{"compound": "W2CuN3", "space_group": "P6_3/mmc", "method": "DFT (r2SCAN)", "calculated density [g/cm3]": 12.17, "energy relative to competing phases [meV atom⁻¹]": 59, "E_coh [eV atom⁻¹]": 6.11, "total DOS at the Fermi energy [per eV per atom]": 0.26}
{"compound": "SnPbGe2Se4", "space_group": "Pm", "method": "DFT (r2SCAN)", "calculated density [g/cm3]": 6.04, "energy relative to competing phases [meV atom⁻¹]": 53, "E_coh [eV atom⁻¹]": 3.35}